First-principles data

r2SCAN on r2SCAN+rVV10 geometries run on clean MgO(100) slab, surface Mg atom (bonded to 5 O; 2.2 Å below the adsorbate-free surface's top heavy atom) beside intact adsorbed ZrCl4, adsorbed at an areal density of 0.71/nm² (remark: a bond of the surface opens) finished: Bader charge on Mg in the ground state = 1.66 e, Mg Bader charge (core-hole state, incl. hole charge) = 2.26 e